First-principles data

Compound & Symmetry & Case & Theory & Remark & Result \\
\hline
tetragonal FeV$_2$O$_4$ (110) & - & - & DFT-r2SCAN & - & surface energy 1.33 J m-2 \\
Ti$_5$As$_2$ & Pnma & - & r2SCAN+rVV10 & - & atomic volume 16.2 Å^3/atom \\
Hf$_7$Fe$_6$Ge$_6$H$_8$ & I4/mmm & - & DFT-r2SCAN & the magnetic order is undecided & largest site-resolved magnetic moment 2.77 μB; saturation magnetisation μ_0M_s 0.20 T; absolute value of the spin polarization at E$_F$ 7 %; energetic preference for ferromagnetism over the lowest-lying alternative ordering -10 meV per magnetic atom \\
Zr$_2$GeN$_4$ & Pnma & - & PET-MAD, harmonic, on a structure that the potential relaxed and DFT didn't & - & frequency of the softest zone-centre optic mode with a machine-learning interatomic potential (negative when imaginary) 23 cm^-1; highest Γ-point phonon frequency without LO-TO splitting (machine-learning potential) 845 cm^-1; lowest cell-doubling zone-boundary phonon frequency (MLIP, imaginary modes shown as negative) 51 cm^-1; frequency of the most unstable phonon mode with a machine-learned interatomic potential (negative, or 0 if all modes are stable) 0 cm^-1; phonon ω$_{max}$ (MLIP) 889 cm^-1; average phonon frequency from a machine-learning interatomic potential 396 cm^-1 \\
LuMgFe$_4$Si$_4$ & P4/mmm & - & DFT-r2SCAN & - & ρ$_{calc}$ 6.08 g/cm3; ΔE vs. competing phases 57 meV atom⁻¹; cohesive energy 4.68 eV/atom; density of states at the Fermi energy 0.33 per eV per atom \\
Rb2MnBrCl6 & C2/m & - & DFT-HSE06 & - & computed smallest direct gap 2.71 eV; ρ$_{calc}$ 2.70 g/cm3; ΔE vs. competing phases 13 meV atom⁻¹ \\
YC$_3$N$_5$ & P2$_1$/m & - & r2SCAN+rVV10 & - & net magnetization 0.00 μB/atom \\
YScHfSe$_5$ & P2$_1$/c & - & r2SCAN+rVV10 & - & net magnetization 0.00 μB/atom \\
Ta$_2$MoN$_5$ & Pnma & - & DFT-r2SCAN & - & ρ$_{calc}$ 11.28 g/cm3; ΔE vs. competing phases 224 meV atom⁻¹; cohesive energy 6.48 eV/atom; density of states at the Fermi energy 0.22 per eV per atom \\
Mn$_4$OsIr$_2$Ga & Pmm2 & - & DFT-r2SCAN & - & enthalpy of formation -0.31 eV/atom \\
Mn3Ga2 & I4/mmm & (103) surface & DFT-r2SCAN & - & work function φ 4.20 eV \\
hexagonal perovskite Ba$_5$Ta$_4$O$_{15}$ & - & - & DFT-HSE06 & - & energy cost of O$_2$ loss 9.35 eV per molecule; weight fraction released as O$_2$ in the first step 3.6 % \\